First-principles data

Q: What does r²SCAN on r²SCAN+rVV10 geometries give for a C atom (bonded to 2 H, C and Al; one of 3 alike) of intact adsorbed AlEt3 on SiO2 (amorphous, Si-CH3 coverage 4.1 nm⁻²) (adsorbed at an areal density of 0.69/nm²) (remark: one small patch, and a learned potential made the glass; at best metastable, as a reacted form is lower)?
A: The Bader charge on C in the ground state is -0.59 e, the Bader charge on C in the core-hole state, including the charge of the hole is -1.30 e, the extra electrons in the adsorbate's Bader volumes with the core hole relative to the ground state (overestimate of charge transfer) is 0.07 and the range of initial-state C 1s core-level shifts among like atoms (max − min) is 0.23 eV.

Task: estimate the optB88-vdW//rev-vdW-DF2 result for the reaction ScCp2* + AlH(CH3)2Cl* → Sc(CH3)Cp2* + AlH(CH3)Cl* on Al/Sc-terminated Al3Sc(111) (remark: the same calculation in rev-vdW-DF2 missed its lab check; only an estimate, as no saddle converged).
Answer: activation energy E_a (reference: reactants adsorbed separately) 1.09 eV

Q: What does RPBE//rev-vdW-DF2 give for the reaction COH* → OH* + C* on Si-terminated Mo5Si3(110) (remark: not checked against measurements)?
A: The reaction energy for separately adsorbed reactants and products is -0.06 eV.

Q: What does rev-vdW-DF2 give for an adlayer of CN on Al-terminated RuAl(100) (1.07 nm² cell) (remark: the surface itself rearranges; may be far too high, as forms that rebuild the surface were set aside)?
A: The eΦ at an adsorbate coverage of 10.2 per nm² is 7.17 eV and the mean Bader charge per adsorbate at 10.2 per nm² is -1.08 e.

Q: What does r²SCAN+rVV10 give for O adatom on a bare Ir(111) slab (areal density of adsorbates: 0.98 nm⁻²)?
A: The adsorbate charge state from Bader charge analysis (net charge, electron gain negative) is -0.81 e, the work function shift upon adsorption is 0.06 eV and the absolute value of the Hirshfeld magnetic moment on the adsorbate is 0.00 μB.

Task: estimate the HSE06 on r²SCAN geometries result for an O atom (bonded to 3 In; 3.17 Å from the defect) at an O vacancy holding one H (charge +1; as H on metal; the missing O was bonded to 2 In and 1 Ga; nearest metals Ga at 1.8 Å, In at 2.2 Å, In at 3.0 Å, Ga at 3.7 Å and Ga at 3.7 Å) in non-crystalline InGaZnO4 (remark: such values missed their lab check; a learned potential made the glass; the sign means little, as η is near 1).
Answer: nuclear quadrupole coupling constant C_Q of ¹⁷O 4.37 MHz

Q: What does HSE06 on r²SCAN geometries give for an O atom (bonded to 3 Ga; 2.98 Å from the defect) at an O vacancy (charge 0; the missing O was bonded to 3 Ga; nearest metals Ga at 1.3 Å, Ga at 1.7 Å, Ga at 2.4 Å, Ga at 3.3 Å and Ga at 3.7 Å) in non-crystalline Ga2O3 (remark: such values missed their lab check; a learned potential made the glass)?
A: The nuclear quadrupole coupling constant C_Q of ¹⁷O is 6.21 MHz.

Task: estimate the a collision-limit estimate on r²SCAN-D4//PBE0-D3(BJ) with Lindemann falloff result for the gas-phase reaction WBr4 → WBr3 + Br (remark: not checked against measurements).
Answer: log10 of the upper limit to the rate constant in s⁻¹ at 300 °C in 100 Pa of N2 -13.7

Task: estimate the r2SCAN result for Si at the coincidence interface of Mo(110) with Si-terminated 3C-SiC(111) (one solute atom per 0.84 nm², matched at 6:5 surface cells, rotated by 19.5°, SiC strained by 2.3% and 0.2%) (remark: not checked against measurements; an idealized interface, with no sites tried inside the SiC; includes a transfer of charge that parted faces wouldn't have).
Answer: ΔE_seg^s, bulk Mo substitutional site → SiC fracture surface (negative if segregation is favored) -0.38 eV

Q: What does r2SCAN give for a F atom occupying an O lattice site next to H at an interstitial site in zircon-type HfSiO4 (charge 0, atom: O with 1 Si at 1.65 Å and 2 Hf at 2.09 to 2.15 Å, 2.2 Å from the defect)?
A: The ground-state Bader charge of O is -1.45 e and the change in O Bader charge relative to the perfect crystal is 0.03 e.

Q: What does harmonic transition-state theory on rev-vdW-DF2 give for cyclo[CH2CH2CH2CHCHCH]* → chd* + H* on Mo(110) (chd: 1,3-cyclohexadiene) (remark: this method missed its lab check on barriers)?
A: The log10 k_f(200 °C) in s⁻¹ is 10.8, the log10 k_f(300 °C) in s⁻¹ is 11.2, the log10 k_f(400 °C) in s⁻¹ is 11.5 and the log10 of the backward rate constant in site⁻¹ s⁻¹ at 300 °C and unit coverages is 5.9.

Task: estimate the PBE0-D3(BJ)/SMD//B3LYP-D4 with 12 explicit outer waters result for the aqueous equilibrium [MoO3(OH)]⁻ + C2H5NO2 ⇌ [MoO3(C2H4NO2)(H2O)]⁻ (ligand, in any protonation state: glycinate) (remark: not checked against measurements, and ωB97M-V/SMD's mean absolute error on binding constants is 1.8 log units).
Answer: log K at 25 °C -2.6

Task: estimate the DD-RSH-CAM result for a Hf atom occupying a Ge lattice site in cristobalite-like GeSe2 (space group I-42d) (remark: a further charge may be stable).
Answer: lowest stable defect charge state -2 e

Q: What does r2SCAN give for B on Si's site next to interstitial O in beta-Si3N4 (space group P63/m) (charge -1, atom: B with 4 N at 1.57 to 1.65 Å, part of the defect)?
A: The ground-state Bader charge of B is 2.23 e.

Q: What does r²SCAN+rVV10 with HSE06 band edges give for Mn at an interstitial site in molybdenite (MoS2) (space group P6_3/mmc) (remark: a lower state may be missing)?
A: The maximum stable charge state, q_max is 2 e.

Task: estimate the ωB97M-V/SMD//B3LYP-D4 result for the aqueous reaction HF + H15FOSi10 (SMILES O[Si]1(F)[SiH]2[SiH2][SiH]3[SiH2][SiH]([SiH2]2)[SiH2][SiH]1[SiH2]3) → H16F2OSi10 (SMILES O[Si](F)(F)[SiH]1[SiH2][SiH]2[SiH2][SiH2][SiH2][SiH]([SiH2]2)[SiH2]1) (solutes in molecular (undissociated) form, 1 M in pure water, implicit solvation only) (remark: checked against only a few measurements; the continuum hydrates HF too weakly).
Answer: reaction Gibbs energy Δ_rG at 25 °C -111.5 kJ mol⁻¹ and electronic energy change of the reaction -142.2 kJ mol⁻¹